Simulation summary

Task: estimate the ωB97X-D3(BJ) result for gaseous BeI2⁻ (doublet, anion of: beryllium diiodide).
Answer: Hirshfeld partial charge on beryllium -0.14 e, net charge on each I atom from Hirshfeld population analysis -0.43 e, integrated spin density on the Be atom (Hirshfeld partitioning) 0.78 and spin population (Hirshfeld) of each iodine atom 0.11